First-principles data

compound & space group & method & L* & CIE 1976 a* coordinate & CIELAB b* & CIELAB chroma C* \\
\hline
Al$_{5}$Ni & I4/mcm & DFT-r2SCAN & 86 & 0.00 & -2 & 2 \\
BiRhBaSb & Cmcm & r2SCAN+rVV10 & 74 & -5 & 7 & 8 \\
Rh$_{3}$Zr$_{2}$Y & P4/mmm & DFT-r2SCAN & 72 & 2 & 7 & 8 \\
FeCo2NiN & P4/mmm & DFT-r2SCAN & 76 & 1 & 0.00 & 1 \\
PtPdMo & Pnma & DFT-r2SCAN & 82 & 1 & -3 & 3 \\
Cr2Co3Zn & P4/mmm & DFT-r2SCAN & 82 & -1 & 0.00 & 1 \\
RhHfSi$_{2}$ & Pnma & DFT-r2SCAN & 77 & -1 & -2 & 2 \\
Mo$_{2}$Nb$_{3}$Ti$_{2}$ & C2/m & DFT-r2SCAN & 81 & 1 & 2 & 2 \\
Pd$_{6}$MgY$_{5}$ & Immm & DFT-r2SCAN & 77 & 8 & 21 & 23 \\
Zn$_{2}$IrMg$_{2}$ & C2/c & DFT-r2SCAN & 77 & 1 & 2 & 2 \\
AgPt$_{2}$Y & P4/mmm & DFT-r2SCAN & 81 & 2 & -1 & 2 \\
Rh$_{2}$MnZr & Fm$\bar{3}$m & DFT-r2SCAN & 74 & 4 & 0.00 & 4 \\
V2Co3Si & P63/mmc & DFT-r2SCAN & 80 & 0.00 & -5 & 5 \\
Cu$_{2}$SF & Imma & DFT-r2SCAN & 62 & 8 & 36 & 37 \\
CoNbB$_{4}$ & P6/mmm & DFT-r2SCAN & 77 & 3 & -2 & 4 \\
Mo$_{3}$Nb$_{2}$Hf & P4/mmm & DFT-r2SCAN & 78 & 3 & 2 & 3 \\